formula	symmetry	method	result
Rb₆SnCl₈	R3̄, rhombohedral	r2SCAN+rVV10	Rb 4p orbital occupancy per atom 6.0; centre of gravity of the occupied Rb 4p states with respect to the top of the valence band -9.69 eV; Sn 5s orbital occupancy per atom 1.9; centre of gravity of the occupied Sn 5s states with respect to the top of the valence band -4.35 eV; Sn 5p orbital occupancy per atom 1.4; Cl 3p orbital occupancy per atom 5.7
La₂YPt₉	R3̄m, rhombohedral	r²SCAN	nearest-neighbour Pt–Pt distance 2.69 Å; La–Pt nearest-neighbor distance 3.09 Å; Y–Pt nearest-neighbor distance 3.12 Å
MgZnO₂	I4̄2d, tetragonal	r²SCAN	electron effective mass m* 0.31 mₑ
Cs₂TlTiOF₅	I4mm, tetragonal	r²SCAN	principal EFG component V_zz at the Ti site -7.00 ×10²¹ V/m²; titanium electric field gradient (EFG) asymmetry parameter 0.00; unsigned quadrupole coupling constant (QCC) of Ti 41.8 MHz; highest zero-field quadrupole resonance frequency of the Ti nuclei 8.96 MHz; principal EFG component V_zz at the O site -1.67 ×10²¹ V/m²; oxygen electric field gradient (EFG) asymmetry parameter 0.00